Crystal & Symmetry & Theory & Result \\
\hline
Ag2ZnSiTe4 & I-4 & r2SCAN with the gap of HSE06, with independent particles & max. principal RI (λ = 1550 nm) 3.00 \\
As3 Cs2 P4 Tl1 & No. 9 & r2SCAN+rVV10 & bulk modulus K 13 GPa \\
Tc3N & P63/mmc & DFT-r2SCAN & mass density 10.73 g/cm^3; atomisation energy per atom 6.00 eV per atom; total DOS at the Fermi energy 0.495 per eV per atom \\
Cr1 Mo1 O4 & No. 65 & DFT-r2SCAN & enthalpy of formation -2.25 eV per atom \\